Computed values

## TlSe-type GaInSe2, initialized in the P4/ncc phase
MACE-MPA-0 (machine-learned potential) results
formation energy: -0.5 eV/atom

## cubic PtGaAlTl6O8 (space group F-43m)
MACE-MPA-0 (machine-learned potential) results
formation energy: -1.2 eV/atom

## monoclinic CoLiNaS2 (space group Cm)
GGA-PBEsol results
formation energy: -0.8 eV/atom

## orthorhombic Ga3Pt5 (space group Pbam)
r²SCAN results
formation energy: -0.6 eV/atom

## orthorhombic GeSi4C7 (space group Amm2)
r2SCAN+rVV10 results
formation energy: 1.0 eV/atom

## LaVSe4 (space group I41/a)
AM05 results
formation energy: -1.0 eV/atom

## rhombohedral Co3RuGeSi3 (space group R3)
r²SCAN results
remark: doubtful: it includes the strain energy of another functional's geometry
formation energy: -0.4 eV/atom

## orthorhombic PtNiTa5Ti (space group Pmm2)
r2SCAN+rVV10 results
remark: doubtful: it includes the strain energy of another functional's geometry
formation energy: -0.3 eV/atom

## tetragonal LaCaSeS (space group P4mm)
r²SCAN results
formation energy: -2.3 eV/atom

## monoclinic As8SeS5 (space group C2/m)
rev-vdW-DF2 results
remark: doubtful: it relaxed to a cell whose proportions differ from the given one's by over 8%
formation energy: -0.1 eV/atom

## cubic Ru3V (space group Pm-3m)
r²SCAN results
formation energy: -0.1 eV/atom

## monoclinic Pb10Ca3Sr3 (space group C2)
GGA-PBEsol results
formation energy: -0.5 eV/atom

## rhombohedral Ga2BaB2O7 (space group R32)
LAK results
remark: doubtful: it includes the strain energy of another functional's geometry
formation energy: -2.6 eV/atom

## PdAs2F12 (space group P-1)
MS-PBEl results
remark: doubtful: it includes the strain energy of another functional's geometry
formation energy: -1.7 eV/atom

## tetragonal Al5CoPt4 (space group P4/mmm)
r2SCAN+rVV10 results
formation energy: -0.9 eV/atom

## triclinic NbMn2CoO6 (space group P1)
r²SCAN results
formation energy: -2.1 eV/atom

## In4Sn4SbAs3 (space group P-43m)
BEEF-vdW results
formation energy: 0.2 eV/atom

## tetragonal Al2CuRhFe2Ti2 (space group P-4m2)
PET-OMat-S (machine-learned potential) results
formation energy: -0.5 eV/atom

## monoclinic C18H10I2N2 (space group P2_1/c)
rVV10 results
formation energy: -0.1 eV/atom

## Sc2ZrCo3 (space group P4/mmm)
HSE results
remark: doubtful: it includes the strain energy of another functional's geometry
formation energy: -0.5 eV/atom

## paraelectric TaLiO3
SevenNet-l3i5 (machine-learned potential) results
formation energy: -2.7 eV/atom
observed: TaLiO3 (hexagonal, R3c): formation enthalpy -1419.2 kJ/mol (298 K)

## cubic CoTa (space group Pm-3m)
HSE results
remark: not the ground state
formation energy: -0.4 eV/atom

## cubic NiCuCoTi (space group F-43m)
RPA@PBEsol results
remark: doubtful: it includes the strain energy of another functional's geometry
formation energy: -0.1 eV/atom

## tetragonal Au2NiFe (space group P4mm)
LDA results
formation energy: 0.1 eV/atom

## monoclinic SnLi2GeSe4 (space group Cm)
r²SCAN results
formation energy: -0.8 eV/atom

## monoclinic Cd6SSe2Te3 (space group Pm)
LDA results
remark: doubtful: it includes the strain energy of another functional's geometry
formation energy: -0.5 eV/atom

## tetragonal SnNiPd2 (space group P4/nmm)
GGA-PBEsol results
formation energy: -0.4 eV/atom

## trigonal In6P3BiSb2 (space group P3m1)
PET-MAD-S 1.6 (machine-learned potential) results
formation energy: -0.2 eV/atom

## monoclinic N2Te3O (space group Cc)
rev-vdW-DF2 results
formation energy: 0.3 eV/atom

## orthorhombic TiSe (space group Pnma)
LAK results
remark: doubtful: it includes the strain energy of another functional's geometry
formation energy: -1.1 eV/atom
observed: TiSe (phase not stated): formation enthalpy -222 kJ/mol (298.15 K, provisional value, uncertainty 42 kJ/mol, phase homogeneity range uncertain, calorimetry)

## monoclinic In4PbBaO8 (space group Pm)
LAK results
remark: doubtful: it includes the strain energy of another functional's geometry
formation energy: -1.9 eV/atom

## BaSb2O6 (space group P-31m)
MACE-MPA-0 (machine-learned potential) results
formation energy: -2.1 eV/atom